Computed values

- pilsenite (Bi4Te3) [R-3m], Se substituting for Te (3-fold site), 1 in 12: r2SCAN+rVV10 substitution energy -0.17 eV
- ordered Hf0.25Zr0.25Ti0.5Se2 [P2/m], selenium-site phosphorus (site 3 of 4), 1-in-16 replacement: PBE+D3(BJ) substitution energy 1.65 eV
- Al3As2Ga3Sb4 [P1], antimony-site tin (site 2 of 4), 1-in-8 replacement: GGA-PBEsol substitution energy 0.78 eV
- CdZn5S3Te3 [P3m1], Bi substituting for Te (next to 1 Cd and 3 Zn), 1 in 9: MACE-MPA-0 (machine-learned potential) substitution energy 1.49 eV
- hydrophilite (calcium chloride), chlorine-site tellurium, 1-in-16 replacement: r²SCAN substitution energy 3.59 eV
- IrZr2 [I4/mcm], iridium-site silver, 1-in-8 replacement: r²SCAN substitution energy 2.55 eV
- ordered AuBr0.5I0.5 [Amm2], bromine-site tellurium, 1-in-8 replacement: PBE+D3(BJ) substitution energy 0.85 eV
- 2H-gold, nickel at a substitutional site, 1-in-36 replacement: PET-OMat-S (machine-learned potential) substitution energy 0.29 eV
- ClCrO4Sr2 [Pbcm], chlorine-site bromine, 1-in-4 replacement: PW91 (remark: doubtful: it includes the strain energy of another functional's geometry) substitution energy 0.45 eV
- IrSi [P213], Fe substituting for Ir, 1 in 16: GGA-PBEsol (remark: doubtful) substitution energy 0.52 eV
- AlC4SiTa6 [P-6m2], carbon-site nitrogen (site 1 of 2), 1-in-16 replacement: r²SCAN substitution energy -0.44 eV
- AlAsIn2P2 [P3m1], phosphorus-site germanium (next to 3 Al and 1 In), 1-in-8 replacement: GGA-PBE (remark: doubtful) substitution energy 1.50 eV
- CSi3 [P-4m2], silicon-site arsenic (next to 4 Si), +1.2% biaxial strain in the (001) plane, 1/24 doping: PET-OMat-S (machine-learned potential) substitution energy -0.01 eV
- ordered W0.5Mo0.5N [P63/mmc], nitrogen-site oxygen, 1-in-16 replacement: GGA-PBEsol substitution energy 0.02 eV
- NiPdSi2 [Pmn21], palladium-site cobalt, 1-in-8 replacement: PET-OMat-S (machine-learned potential) substitution energy -0.23 eV
- MgAl2O4 [I41/amd], Na substituting for Mg, 1 in 4: GGA-PBE substitution energy 4.77 eV
- Au5Sn [R32], tin-site germanium, 1-in-4 replacement: PET-OMat-S (machine-learned potential) substitution energy 0.51 eV
- ordered MoS0.25Se1.75 [P3m1], selenium-site arsenic (site 7 of 7), 1-in-21 replacement: PET-MAD-S 1.6+D3(BJ) (machine-learned potential) substitution energy 1.03 eV
- PbSSe2Sn2 [P3m1], lead-site indium, 1-in-4 replacement: r²SCAN (remark: doubtful) substitution energy 0.43 eV
- ordered MoSSe0.5Te0.5 [P3m1], tellurium-site chlorine, 1-in-4 replacement: r²SCAN (remark: doubtful: it includes the strain energy of another functional's geometry) substitution energy -0.31 eV
- Ga3Sn [Cm], gallium-site cadmium (site 1 of 3), 1-in-24 replacement: GGA-PBEsol substitution energy 0.16 eV
- Ga4Se3S [P3m1], Si substituting for Ga (site 3 of 4), 1 in 16: PBE+D3(BJ) (remark: doubtful) substitution energy 1.66 eV
- AgInS2 (silver indium sulfide) [Fdd2], silver-site zinc, -1% biaxial strain in the (110) plane, 1/8 doping: DFT-LDA (remark: doubtful: it includes the strain energy of another functional's geometry) substitution energy -0.20 eV
- AsSSbTe2 [R3m], sulfur-site selenium, 1-in-7 replacement: optB88-vdW substitution energy 0.09 eV
- AuBr (gold(I) bromide) [Fddd], bromine-site sulfur, +2% biaxial strain in the (110) plane, 1/16 doping: GGA-PBE substitution energy 0.90 eV
- MoSeTe3Ti [P3m1], selenium-site bromine, 1-in-4 replacement: PET-MAD-S 1.6 (machine-learned potential) (remark: doubtful: it includes the strain energy of another functional's geometry) substitution energy 0.67 eV
- ordered Sc0.5In0.5N [R-3m], indium-site lead, -2% (0001) biaxial strain ({111} of the parent cubic lattice), 1 out of 7 replaced: SevenNet-0 (machine-learned potential) substitution energy 2.12 eV
- Bi2O2S (bismuth oxysulfide) [I4/mmm], oxygen-site nitrogen, 1-in-10 replacement: GGA-PBEsol substitution energy 4.06 eV
- ordered Ge2.5Si0.5C [P3m1], germanium-site arsenic (next to 3 Ge and 1 Si), 1-in-20 replacement: r2SCAN+rVV10 (remark: doubtful: it includes the strain energy of another functional's geometry) substitution energy 0.33 eV
- PbSi3C4 [P3m1], Ga substituting for Pb, 1 in 4: PET-MAD-S 1.6 (machine-learned potential) substitution energy -3.33 eV
- TaSe2 (tantalum diselenide) [P63/mmc], selenium-site tellurium, 1-in-16 replacement: PBE+D3(BJ) substitution energy 0.78 eV
- Al6CuIrMo [Cm], copper-site lithium, 1-in-4 replacement: PET-MAD-S 1.6 (machine-learned potential) substitution energy 1.13 eV